DFT results

Task: estimate the GGA-PBEsol result for niccolite (NiAs).
Answer: lowest ω_opt(Γ) (< 0 if imaginary) 114.0 cm^-1

Q: What does PET-OMat-S (machine-learned potential) give for FeB-type TiSi [Pnma, orthorhombic]?
A: The lowest ω_opt(Γ) (< 0 if imaginary) is 166.3 cm^-1.

Q: What does GFN1-xTB (tight binding) give for In₃PAs₂ [Imm2, orthorhombic]?
A: The lowest ω_opt(Γ) (< 0 if imaginary) is 26.34 cm^-1.

Task: estimate the LDA result for HfSSe [P-3m1, trigonal] (at a pressure of 4 GPa).
Answer: lowest ω_opt(Γ) (< 0 if imaginary) 37.30 cm^-1

Q: What does GGA-PBEsol give for ordered Al₀.₇₅Ga₀.₂₅P [Cm, monoclinic] (under uniaxial strain of +3.6% in the [010] direction, other dimensions fixed)?
A: The lowest ω_opt(Γ) (< 0 if imaginary) is 92.11 cm^-1, the average electronic part of the relative permittivity is 9.067 and the polarization-averaged long-wavelength refractive index is 3.011.

Task: estimate the GFN1-xTB (tight binding) result for TiS₂ [P-3m1, trigonal] (ε_biax = -3% in the (0001) plane) (remark: doubtful: it relaxed to a cell whose proportions differ from the given one's by over 8%).
Answer: lowest ω_opt(Γ) (< 0 if imaginary) 239.4 cm^-1

Task: estimate the GGA-PBE result for CdHg2SeTe2 [P3m1].
Answer: lowest ω_opt(Γ) (< 0 if imaginary) 19.91 cm^-1

Task: estimate the PET-OMat-S (machine-learned potential) result for HfSiC₂ [P3m1, trigonal].
Answer: lowest ω_opt(Γ) (< 0 if imaginary) 13.63 cm^-1

Q: What does GGA-PBEsol give for Ni3Al [Pm-3m] (on the lattice of Ni3Sb)?
A: The lowest ω_opt(Γ) (< 0 if imaginary) is 160.4 cm^-1.

Task: estimate the SevenNet-0 (machine-learned potential) result for ScYO₃ [P3m1, trigonal] (at a pressure of 10 GPa).
Answer: lowest ω_opt(Γ) (< 0 if imaginary) 155.6 cm^-1

Task: estimate the PET-OMat-S+D3(BJ) (machine-learned potential) result for ordered In₀.₅Ga₀.₅S [P3m1, trigonal].
Answer: lowest ω_opt(Γ) (< 0 if imaginary) 18.48 cm^-1

Q: What does Vashishta (force field) give for zincblende InP [F-43m, cubic] ([110], [001] shear strain component = +1.2%)?
A: The lowest ω_opt(Γ) (< 0 if imaginary) is 319.3 cm^-1.

Q: What does PET-MAD-S 1.6+D3(BJ) (machine-learned potential) give for antifluorite K₂Se?
A: The lowest ω_opt(Γ) (< 0 if imaginary) is 124.1 cm^-1.

Task: estimate the GGA-PBEsol result for Li2ZrF6 [P-31m] (+0.5% biaxial strain in the (0001) plane).
Answer: lowest ω_opt(Γ) (< 0 if imaginary) 161.1 cm^-1, average electronic part of the relative permittivity 2.359, polarization-averaged long-wavelength refractive index 1.536 and Δn (ne − no) 0.009

Task: estimate the GGA-PBEsol result for antiperovskite Ca3PbO [Pm-3m].
Answer: lowest ω_opt(Γ) (< 0 if imaginary) 103.5 cm^-1

Task: estimate the GGA-PBEsol result for Mg2SSe [R-3m] (+2.4% biaxial strain in the (11-20) plane).
Answer: lowest ω_opt(Γ) (< 0 if imaginary) 115.4 cm^-1

Task: estimate the MACE-MPA-0 (machine-learned potential) result for zinc-blende GaAs [F-43m] (-1% biaxial strain in the (001) plane).
Answer: lowest ω_opt(Γ) (< 0 if imaginary) 249.7 cm^-1

Task: estimate the GGA-PBE result for InGaSc₂N₄ [P-42m, tetragonal].
Answer: lowest ω_opt(Γ) (< 0 if imaginary) 136.6 cm^-1

Task: estimate the GGA-PBE result for TaNb3N4 [Pmm2].
Answer: lowest ω_opt(Γ) (< 0 if imaginary) 123.1 cm^-1

Task: estimate the PET-OMat-S (machine-learned potential) result for MnV₂RuO₆ [R3, rhombohedral].
Answer: lowest ω_opt(Γ) (< 0 if imaginary) 155.3 cm^-1

Q: What does GGA-PBE give for Al₄P₂AsSb [Pmm2, orthorhombic] (uniaxial strain ∥ [100]: +1.5%)?
A: The lowest ω_opt(Γ) (< 0 if imaginary) is 72.57 cm^-1.

Q: What does GGA-PBEsol give for AlBN₂ [Cm, monoclinic] (ε_biax = -1.6% in the (100) plane)?
A: The lowest ω_opt(Γ) (< 0 if imaginary) is 235.2 cm^-1 and the average electronic part of the relative permittivity is 4.938.

Q: What does MACE-MPA-0 (machine-learned potential) give for NaCu₂ [Fd-3m, cubic]?
A: The lowest ω_opt(Γ) (< 0 if imaginary) is 113.8 cm^-1.

Task: estimate the PET-OMat-S+D3(BJ) (machine-learned potential) result for TiO₂ [P4₂/nmc, tetragonal].
Answer: lowest ω_opt(Γ) (< 0 if imaginary) -92.55 cm^-1

Task: estimate the PET-OMAD-S (machine-learned potential) result for TaWMo₂Si₈ [I-4m2, tetragonal].
Answer: lowest ω_opt(Γ) (< 0 if imaginary) 136.8 cm^-1

Task: estimate the MACE-MPA-0 (machine-learned potential) result for Y3Ga2N5 [R-3m].
Answer: lowest ω_opt(Γ) (< 0 if imaginary) -229.0 cm^-1

Q: What does revPBE+D3(BJ) give for zincblende CdSe (uniaxial strain ∥ [001]: +3%)?
A: The lowest ω_opt(Γ) (< 0 if imaginary) is 167.3 cm^-1.

Task: estimate the r²SCAN result for RuNi [P4/mmm, tetragonal].
Answer: lowest ω_opt(Γ) (< 0 if imaginary) 185.2 cm^-1

As measured, unstrained Ta2O5 (phase not stated) has an electronic permittivity of 4.84 (refractive index squared) and a refractive index of 2.28 (at 400 nm).
Task: estimate the GGA-PBEsol result for Ta₂O₅ [Cmmm, orthorhombic] (+1% (001) biaxial strain, out-of-plane dimension fixed).
Answer: lowest ω_opt(Γ) (< 0 if imaginary) 28.39 cm^-1, average electronic part of the relative permittivity 5.527 and polarization-averaged long-wavelength refractive index 2.351

Q: What does GGA-PBEsol give for a two-dimensional crystal of HfW₂S₃Se₃ (biaxially strained in plane by +1.5%)?
A: The lowest ω_opt(Γ) (< 0 if imaginary) is 60.28 cm^-1.

Task: estimate the PET-OMat-S (machine-learned potential) result for ordered Cd₀.₅Zn₀.₅O [R3m, rhombohedral] (ε_biax = +2% in the (0001) plane).
Answer: lowest ω_opt(Γ) (< 0 if imaginary) 69.20 cm^-1

Q: What does GGA-PBEsol give for MgZnO2 [R-3m] (-3% uniaxial strain along [0001], other dimensions held)?
A: The lowest ω_opt(Γ) (< 0 if imaginary) is 185.8 cm^-1 and the average electronic part of the relative permittivity is 3.971.